Calculated properties

r²SCAN run on Fe4CoIrSi2 (P-4m2) finished: magnetic moment at the Co site = 1.32 μB, magnetic moment at the Ir site = 0.21 μB, magnetic moment at the Si site = -0.06 μB
r²SCAN run on CaTaNb2O8 (Cmmm) finished: magnetic moment at the Nb site = 0.23 μB
r²SCAN run on Ca8SnGe2 (C2/m) finished: magnetic moment at the Sn site = -0.10 μB
r²SCAN run on Fe2Pt9Ag (P4/mmm) finished: magnetic moment at the Fe site = 3.55 μB
r²SCAN+U run on ZnPaMo2O8 (I-4) finished: magnetic moment at the Pa site = 0.08 μB
r²SCAN+rVV10 run on Na3IrCl7 (Cm) finished: magnetic moment at the Ir site = 0.54 μB
r²SCAN+rVV10 run on CsPuCl4 (P2_1/c) finished: magnetic moment at the Pu site = 4.68 μB
r²SCAN run on CaCo2Ga (Pmma) finished: magnetic moment at the Ca site = -0.04 μB, magnetic moment at the Ga site = -0.03 μB
r²SCAN+rVV10 run on K2PuHfTe4 (P2/m) finished: magnetic moment at the Pu site = 5.19 μB, magnetic moment at the Hf site = 0.31 μB
r²SCAN+U run on Ca2TiVO6 (P2_1/c) finished: magnetic moment at the Ti site = 0.03 μB, magnetic moment at the V site = 0.78 μB
r²SCAN run on Li2PaMoO6 (P-1) finished: magnetic moment at the Pa site = 0.06 μB, magnetic moment at the Mo site = 0.48 μB
r²SCAN+rVV10 run on Cs6NbP4 (P6_3mc) finished: magnetic moment at the Nb site = -0.08 μB
r²SCAN run on Ba12Pd6Au (Im-3) finished: magnetic moment at the Ba site = 0.04 μB
r²SCAN run on BaCa3Pd (Pm-3m) finished: magnetic moment at the Ba site = 0.16 μB, magnetic moment at the Pd site = 0.08 μB
r²SCAN+U+rVV10 run on Cs2CrBr2Cl2 (Cmce) finished: magnetic moment at the Cr site = 3.48 μB
r²SCAN run on Ni9Pd2Pt (P4/mmm) finished: magnetic moment at the Pd site = 0.30 μB, magnetic moment at the Pt site = 0.38 μB
r²SCAN run on Fe2RhCu (Cmmm) finished: magnetic moment at the Fe site = 3.15 μB, magnetic moment at the Rh site = 0.79 μB, magnetic moment at the Cu site = 0.08 μB
r²SCAN+U+rVV10 run on Na2AgMnBr6 (P1) finished: magnetic moment at the Ag site = -0.20 μB, magnetic moment at the Mn site = 4.33 μB
r²SCAN+U run on CsNiGaF6 (P312) finished: magnetic moment at the Ni site = 1.75 μB
r²SCAN run on Ca2YMg3 (P4/mmm) finished: magnetic moment at the Y site = 0.16 μB
r²SCAN+U+rVV10 run on Rb4FeTeCl12 (P4/mmm) finished: magnetic moment at the Fe site = 4.00 μB, magnetic moment at the Te site = -0.08 μB
r²SCAN+rVV10 run on Cs2CuAmCl6 (Fm-3m) finished: magnetic moment at the Cu site = -0.21 μB, magnetic moment at the Am site = 5.94 μB
r²SCAN+rVV10 run on Ba4CuZn (P4/mmm) finished: magnetic moment at the Cu site = 0.06 μB, magnetic moment at the Zn site = 0.08 μB
r²SCAN run on La4RuAu (C2/c) finished: magnetic moment at the Ru site = 0.04 μB
r²SCAN run on PdGaTeO6 (C2/c) finished: magnetic moment at the Pd site = 0.63 μB
r²SCAN run on ZrCo4Ag (F-43m) finished: magnetic moment at the Zr site = -0.44 μB, magnetic moment at the Co site = 1.78 μB, magnetic moment at the Ag site = -0.05 μB
r²SCAN run on MoMnFe2 (F-43m) finished: magnetic moment at the Mo site = -0.76 μB, magnetic moment at the Mn site = 2.27 μB
r²SCAN+rVV10 run on C8H8Cl2CoN4S2 (C2/c) finished: magnetic moment at the Co site = 2.43 μB, magnetic moment at the Cl site = 0.05 μB
r²SCAN run on Hf2Ti3Ir (P6_3/mmc) finished: magnetic moment at the Hf site = 0.05 μB, magnetic moment at the Ti site = 0.17 μB, magnetic moment at the Ir site = -0.06 μB
r²SCAN run on Pu(PO4)F (Pnma) finished: magnetic moment at the Pu site = 3.54 μB
r²SCAN+U run on Mn3OF8 (P-1) finished: magnetic moment at the O site = -0.06 μB
r²SCAN+rVV10 run on KIn2PuBr6 (R3) finished: magnetic moment at the Pu site = 4.80 μB